HSE06 run on Fr2WOCl5 (space group I4mm), (100) surface, 7.1 Å film finished: average DOS within approximately ±0.2 eV of the Fermi level = 0.534 states/eV per atom
LDA run on tetragonal WPtNi (110) (space group I4mm), 9.6-Å-thick slab finished: average DOS within approximately ±0.2 eV of the Fermi level = 0.951 states/eV per atom
HSE06 run on hexagonal CaYRh4Sn2 (11-20) (space group P-6m2), 11.1-Å-thick slab finished: average DOS within approximately ±0.2 eV of the Fermi level = 0.420 states/eV per atom
vdW-DF2 run on monoclinic PtPd2Au (11-20) (space group C2/m), 8.3-Å-thick slab finished: average DOS within approximately ±0.2 eV of the Fermi level = 1.628 states/eV per atom
r²SCAN run on tetragonal Fe5CoNi4 (space group P4/m) finished: average DOS within approximately ±0.2 eV of the Fermi level = 0.739 states/eV per atom, spin polarisation near the Fermi level = -65.38 %, largest atomic spin magnetic moment = 2.999 Bohr magnetons
PBEsol run on tetragonal VO (001) (space group P4/nmm), 8.9-Å-thick slab finished: average DOS within approximately ±0.2 eV of the Fermi level = 0.776 states/eV per atom, spin polarisation near the Fermi level = 19.43 %, largest atomic spin magnetic moment = 1.032 Bohr magnetons
HISS run on hexagonal Zr6AlAs2 (space group P-62m) finished: average DOS within approximately ±0.2 eV of the Fermi level = 0.219 states/eV per atom
r²SCAN run on tetragonal Ta2NbRu2Cu (110) (space group P4mm), 8.5-Å-thick slab finished: average DOS within approximately ±0.2 eV of the Fermi level = 0.619 states/eV per atom
PBEsol run on Eu5Pd2 (space group C2/c), (001) surface, 3.8 Å film (remark: doubtful) finished: average DOS within approximately ±0.2 eV of the Fermi level = 2.844 states/eV per atom
r²SCAN run on tetragonal Fe8N (101) (space group I4/mmm), 4.1-Å-thick slab finished: average DOS within approximately ±0.2 eV of the Fermi level = 0.659 states/eV per atom, spin polarisation near the Fermi level = -58.56 %, largest atomic spin magnetic moment = 3.079 Bohr magnetons
HSE06 run on LaScSe2, thin film exposing the (11-20) face, ~12 Å thick, indexed on the ordered crystal's axes finished: average DOS within approximately ±0.2 eV of the Fermi level = 0.390 states/eV per atom
r²SCAN run on tetragonal Ta3W2Mo (space group P4/mmm) finished: average DOS within approximately ±0.2 eV of the Fermi level = 0.738 states/eV per atom
r²SCAN run on AuAg5 (space group P4/mmm), (110) surface, 6.1 Å film finished: average DOS within approximately ±0.2 eV of the Fermi level = 0.300 states/eV per atom
r²SCAN run on orthorhombic Ti4Ni2P3 (010) (space group Amm2), 10.7-Å-thick slab finished: average DOS within approximately ±0.2 eV of the Fermi level = 0.656 states/eV per atom
r2SCAN-L run on Mg6Ir2Ag (space group P-3m1) finished: average DOS within approximately ±0.2 eV of the Fermi level = 0.432 states/eV per atom
HSE06 run on monoclinic La6CuSe5 (010) (space group C2/m), 6.4-Å-thick slab finished: average DOS within approximately ±0.2 eV of the Fermi level = 0.490 states/eV per atom